Computed values

formula & symmetry & system & functional & distance from the In atom to its nearest neighbour, S (charge +1) [Å] & displacement of the In atom from the lattice site (charge +1) [Å] & distance from the In atom to its nearest neighbour, S (charge 0) [Å] & displacement of the In atom from the lattice site (charge 0) [Å] & distance from the In atom to its nearest neighbour, S (charge -1) [Å] & displacement of the In atom from the lattice site (charge -1) [Å] \\
\hline
zinc-blende ZnS & F-43m & In on Zn's site & DD-RSH-CAM & 2.43 & 0.02 & 2.54 & 0.43 & 2.61 & 1.05 \\